DFT results

B3LYP-D4/C-PCM with no outer waters predicts that the [Hg(SO4)2(H2O)4]²⁻ dianion in the aqueous phase (octahedral, singlet, ligand bound by 2 sulfuryl O; ligand, in any protonation state: sulfate) has a highest harmonic wavenumber of 3802 cm-1. B3LYP-D4/C-PCM with no outer waters predicts that the dication [Zr(C2H3O3)(OH)(H2O)5]²⁺ in water (dodecahedral, singlet, ligand bound by 1 alcohol OH and 1 carboxyl O, protonated at coordinated alcohol O; ligand, in any protonation state: glycolate) has a highest harmonic wavenumber of 3821 cm-1. B3LYP-D4/C-PCM with no outer waters gives the monocation [Ce(C3H2O4)(OH)(H2O)4]⁺ in water solution (distorted pentagonal bipyramidal, singlet, ligand bound by 2 carboxyl O; ligand, in any protonation state: malonate) a highest harmonic wavenumber of 3829 cm-1. B3LYP-D4/C-PCM with no outer waters predicts that the dication [Bi(C2H8N2)(OH)(H2O)4]²⁺ in water (distorted pentagonal bipyramidal, singlet, ligand bound by 2 amine N; ligand, in any protonation state: ethylenediamine) has a highest harmonic wavenumber of 3844 cm-1. B3LYP-D4/C-PCM with no outer waters predicts that the dication [Mn(C5H7O2)(H2O)4]²⁺ in water (octahedral, quintet, ligand bound by 2 carbonyl O; ligand, in any protonation state: acetylacetonate) has a highest harmonic wavenumber of 3824 cm-1. B3LYP-D4/C-PCM with no outer waters predicts that the monocation [In(C5H7O2)2(H2O)2]⁺ in water solution (octahedral, singlet, ligand bound by 4 carbonyl O; ligand, in any protonation state: acetylacetonate) has a highest harmonic wavenumber of 3806 cm-1. B3LYP-D4/C-PCM with no outer waters gives aqueous [Ag(CH2N5)(OH)]⁻ (linear, singlet, ligand bound by 1 ring N; ligand, in any protonation state: 5-aminotetrazolate) a highest harmonic wavenumber of 3799 cm-1. B3LYP-D4/C-PCM with no outer waters predicts that the aqueous [SnCl2(H2O)] complex (trigonal-pyramidal shape, multiplicity 1) has a highest harmonic wavenumber of 3794 cm-1. B3LYP-D4/C-PCM with no outer waters gives [Pt(C2O4)(OH)(H2O)]− in water (square planar, singlet, ligand bound by 2 carboxyl O; ligand, in any protonation state: oxalate) a highest harmonic wavenumber of 3780 cm-1.